Compound & Symmetry & Case & Method & Workfunction [eV] \\
\hline
Cu$_{2}$Ge(100) surface & P4/nmm, No. 129 & 9.2 Å slab & DFT (r2SCAN) & 4.72 \\